Calculated properties

With r2SCAN, we obtain for an intact Si-N bond near the Si3N4/Si interface on the (001) face (1.7 Å into the amorphous Si3N4 from interface 2, total charge 0, reaction: among the atoms of Si-N + H2, a step that breaks H-H and forms Si-H and N-H) (remark: one path at one site in one model; a more direct path may be much lower; not checked against measurements) an energy of the transition state relative to the neutral site alone and H2 in the gas of 3.22 eV.